{"formula": "PdGe (101)/LaSeF (101̄2) junction, fit 2", "xc": "r²SCAN+rVV10", "shortest nearest-neighbor distance across the interface [Å]": 2.52, "dipole-induced potential shift at the interface [eV]": 1.28}
{"formula": "SrTiO₃ (110)/MgSiN₂ (100) junction", "xc": "r²SCAN+rVV10", "interfacial work of separation [J m⁻²]": 1.85, "shortest nearest-neighbor distance across the interface [Å]": 1.66, "dipole-induced potential shift at the interface [eV]": -0.556}
{"formula": "SnS2 on MoSi2N4", "xc": "r²SCAN+rVV10 with HSE06 band edges", "remark": "this method failed a lab check: barrier for holes", "valence band discontinuity ΔE_v (positive if higher in MoSi₂N₄) [eV]": 1.40}
{"formula": "YMg (110)/Cu (110) junction, fit 4", "xc": "r²SCAN+rVV10", "interfacial work of separation [J m⁻²]": 2.79, "shortest nearest-neighbor distance across the interface [Å]": 2.50, "contact potential difference Φ(YMg) − Φ(Cu) [eV]": -0.750}